amorphous SiO2 surface bearing 4.1 OH groups per nm², reaction SiMe(NMe2)3 → SiC7H21N3(H)* (in which the surface's O-H bond parts, with what it took from the surface in brackets; SiMe(NMe2)3 = tris(dimethylamino)(methyl)silane), 1.45 nm² cell, gas at 10 Pa by transition-state theory on rev-vdW-DF2//r²SCAN+rVV10 (remark: this method missed its lab check on sticking probabilities; one patch of a glass that a learned potential made; the adsorbed and transition states count from slightly different forms of the surface; the reference surface relaxed to a lower form; the slab has a lower form) -> activation energy of the reaction from the adsorbed state, from the local Arrhenius slope at 250 °C 0.22 eV, decadic logarithm of the rate coefficient in s⁻¹ for reaction out of the adsorbed state at 250 °C 12.0, log10 of the forward rate per site in s⁻¹ at 250 °C, ignoring the reverse reaction 4.2
pristine Ru(0001), reaction Ru(EtCp)2 → C14H17Ru* + H* (by C-H scission; Ru(EtCp)2 = bis(ethylcyclopentadienyl)ruthenium) at a full inhibitor layer of HCOOH (bound by HCOOH → CHO2* + ½ H2; 7.6 per nm²), 1.57 nm² cell, gas at 10 Pa by transition-state theory on r²SCAN+rVV10 (remark: not checked against measurements; from a constrained structure, not a true saddle; with estimated vibrations) -> activation energy of the reaction from the adsorbed state, from the local Arrhenius slope at 250 °C 3.03 eV, log₁₀ of the Arrhenius prefactor for the surface reaction starting from the adsorbed state, in s⁻¹, at 250 °C 12.8, decadic logarithm of the rate coefficient in s⁻¹ for reaction out of the adsorbed state at 250 °C -16.3, log10 of the reaction probability per surface collision at 250 °C -26.8
pristine W(110), reaction HfCl4 → HfCl3* + Cl* at a full inhibitor layer of thiophene (bound by thiophene → C4H4S*; 2.7 per nm²), 1.48 nm² cell, gas at 10 Pa by transition-state theory on r²SCAN+rVV10 (remark: not checked against measurements; from a constrained structure, not a true saddle; with estimated vibrations) -> activation energy of the reaction from the adsorbed state, from the local Arrhenius slope at 250 °C 0.31 eV, log₁₀ of the Arrhenius prefactor for the surface reaction starting from the adsorbed state, in s⁻¹, at 250 °C 13.1, decadic logarithm of the rate coefficient in s⁻¹ for reaction out of the adsorbed state at 250 °C 10.1, log10(k_rev/s⁻¹) at 250 °C 11.3, log10 of the forward rate per site in s⁻¹ at 250 °C, ignoring the reverse reaction 3.0
amorphous Si3N4 with surface densities of 4.3 NH2 and 4.3 NH per nm², reaction N-H* + HfCp(NMe2)3 → N-Hf(C5H5)(NMe2)2* + HNMe2 (HfCp(NMe2)3 = (cyclopentadienyl)tris(dimethylamido)hafnium) at a full inhibitor layer of hexafluoroacetylacetone (enol) (bound by Hhfac + NH2* → C5HO2F6* + NH3; 1.7 per nm²), less one molecule per cell,, 1.16 nm² cell, gas at 10 Pa by transition-state theory on r²SCAN+rVV10 (remark: not checked against measurements; its edge-sharing tetrahedra may be unusually reactive; one patch of a glass that a learned potential made; the slab has a lower form; with estimated vibrations) -> activation energy of the reaction from the adsorbed state, from the local Arrhenius slope at 250 °C 0.62 eV, log₁₀ of the Arrhenius prefactor for the surface reaction starting from the adsorbed state, in s⁻¹, at 250 °C 11.1, decadic logarithm of the rate coefficient in s⁻¹ for reaction out of the adsorbed state at 250 °C 5.1, log10(k_rev/s⁻¹) at 250 °C 8.8, log10 of the reaction probability per surface collision at 250 °C -3.9
amorphous HfO2 with 6.7 OH per nm², reaction O-H* + HfCp(NMe2)3 → O-Hf(C5H5)(NMe2)2* + HNMe2 (HfCp(NMe2)3 = (cyclopentadienyl)tris(dimethylamido)hafnium) at a full inhibitor layer of 3-hexyne (bound by hexyne + H* → C6H11*; 2.5 per nm²), 1.19 nm² cell, gas at 10 Pa by transition-state theory on HSE06-D3(BJ)//r²SCAN+rVV10 (remark: not checked against measurements; a surface atom is drawn up, over an unknown barrier; an unconfirmed saddle; one patch of a glass that a learned potential made; with estimated vibrations) -> activation energy of the reaction from the adsorbed state, from the local Arrhenius slope at 250 °C 2.28 eV, decadic logarithm of the rate coefficient in s⁻¹ for reaction out of the adsorbed state at 250 °C -13.9, log10(k_rev/s⁻¹) at 250 °C 7.1, log10 of the reaction probability per surface collision at 250 °C -26.4
amorphous Al2O3 surface bearing 7.2 OH groups per nm², reaction [C5H9O2]* + Mo(CO)6 → [C5H9O2]Mo(CO)5* + CO at a full inhibitor layer of pivalic acid (bound by tBuCOOH + OH* → C5H9O2* + H2O; 3.6 per nm²), less one molecule per cell,, 1.11 nm² cell, gas at 10 Pa by transition-state theory on HSE06-D3(BJ)//r²SCAN+rVV10 (remark: not checked against measurements; one patch of a glass that a learned potential made; the slab has a lower form; with estimated vibrations) -> activation energy of the reaction from the adsorbed state, from the local Arrhenius slope at 250 °C 1.79 eV, decadic logarithm of the rate coefficient in s⁻¹ for reaction out of the adsorbed state at 250 °C -5.0, log10(k_rev/s⁻¹) at 250 °C 8.0, log10 of the reaction probability per surface collision at 250 °C -16.8
bare TiN(100), reaction SiMe2Cl2 → SiMe2Cl* + Cl* (SiMe2Cl2 = dichlorodimethylsilane), 1.16 nm² cell, gas at 10 Pa by transition-state theory on optB88-vdW//r²SCAN+rVV10 (remark: r2SCAN+rVV10 missed its lab check on sticking probabilities; a lower path may exist) -> activation energy of the reaction from the adsorbed state, from the local Arrhenius slope at 250 °C 0.17 eV, decadic logarithm of the rate coefficient in s⁻¹ for reaction out of the adsorbed state at 250 °C 11.2, log10(k_rev/s⁻¹) at 250 °C 9.3, log10 of the forward rate per site in s⁻¹ at 250 °C, ignoring the reverse reaction 4.3